thermal atomic layer deposition of Rh on Rh(100) using [RhCl(PF₃)₂]2 and NH₃, doses: 10 Pa for 2 s then 100 Pa for 10 s, with 5 s purges by a mean-field microkinetic model on optB88-vdW//rev-vdW-DF2 (worse than guessing on published processes) (remark: this model missed its lab check; depends on steps whose barriers are unknown; saturation is unsure, as dense layers rebuild the surface; no growth of Rh; that may be false, as this functional puts deposition too far uphill; not yet steady) → net Rh growth per cycle (100 °C) 0.013 atoms/nm²